Calculated properties

[DD-PBE0 on HSE06 geometries] C (Fd-3m), Be on C's site next to Mg on C's site, charge -1, spin 1/2, about Cs symmetry: net spin on all the Be atoms = 0.00 electrons, net spin on all the C atoms = 0.95 electrons, net spin on all the Mg atoms = 0.05 electrons